Computed values

compound  space group  case  theory  result
Mg2Zn2SeTe3  R3m  uniaxial strain ε = +1% along [11-20]  PBEsol  lowest optical phonon at the zone centre (negative if imaginary) 28.32 cm⁻¹
AlIrMo6  Pm-3  -  PET-MAD-S 1.6 (machine-learned potential)  shear modulus (Hill average) 116.4 GPa; Young's modulus (Hill average) 292.2 GPa; elastic constant C11 395.8 GPa; elastic constant C12 100.2 GPa; elastic constant C44 99.22 GPa; Poisson's ratio (Hill average) 0.255
Au2RbNa  P4/mmm  -  OFR2  density of states within about 0.2 eV of the Fermi level 0.114 states/eV per atom
NbTa2TiC4  P4/mmm  -  r²SCAN  lattice constant a 3.142 Å; lattice constant c 8.854 Å; density 10.46 g/cm³; mean distance to the nearest neighbour 2.184 Å
Ta2NbWRu2  Cmmm  at 10 GPa  r²SCAN  volume 15.5 Å³ per atom
CuMgCa  I4mm  -  HSE06  bulk modulus 37 GPa
CdBeSe2  Pmn21  -  PBEsol  mean electronic relative permittivity 7.015; long-wavelength refractive index (mean over directions) 2.648
AgLi4Cl5  R3m  -  r²SCAN  hole mass (harmonic mean over directions) 2.627 m_e